DFT results

In2Al2Se3Te in #6 by r2SCAN+D3(BJ) → effective mass of electrons 0.33 m₀
lithium calcium iodide Li2CaI4 in #12 by GGA-PBEsol → volume per atom 35.2 Å³ per atom
IrPt3 intermetallic in #221, neutral Ir-on-Pt antisite, 32-atom cell by r2SCAN+SOC → average DOS within approximately ±0.4 eV of the Fermi level 1.303 states/eV per atom
zirconium titanium telluride ZrTi3Te8 in #166, free-standing 2D crystal, 2 layers by HSE06+D3(BJ) (remark: doubtful) → average DOS within approximately ±0.2 eV of the Fermi level 0.195 states/eV per atom
SrCa3Mg intermetallic in #221 by PBEsol+U → average DOS within approximately ±0.4 eV of the Fermi level 1.115 states/eV per atom
SrAgCu2Sb2 in P-3m1, K substituting for Sr, 1 in 4 by r²SCAN → cell parameter a 4.387 Å, c 8.077 Å, mean dopant–neighbour distance over the 6 closest atoms 3.396 Å, lattice volume change on a per-atom basis 1.267 %
Ni3Te2Se4 in #12 by GGA-PBEsol (remark: without LO-TO splitting) → highest optical phonon frequency at Γ 247 cm^-1
Zr3Sn in Cmcm, (001) surface, 7.7 Å film by PET-OMat-S (machine-learned potential) → surface energy per unit area 1.32 J m-2
Mg3Y3Pd2Au intermetallic, (10-10)-oriented slab, about 13 Å thick (on the ordered crystal's own axes), with Sc for the outermost Y by GGA-PBEsol → mean nearest-neighbour distance 2.779 Å, vertical distance between the top and bottom atoms 10.94 Å, nearest-neighbor distance between a substituted site and the rest of the film 2.676 Å
Ag2Cu intermetallic in #129, Ag-site Pb (13-fold site), 1 in 16 by HSE → ΔE_sub 0.23 eV
Mg2HgZn3S6 in Cm, neutral S vacancy (next to 1 Hg, 2 Mg and 1 Zn), 36-atom cell by HSE → average outward relaxation of the first-neighbor shell around the defect -0.179 Å, displacement d_max of the most displaced host atom 1.163 Å
RuCuAl4 intermetallic, (100)-oriented slab, about 12 Å thick, with Ni for the outermost Al by GGA-PBEsol → E_vac − E_F 4.84 eV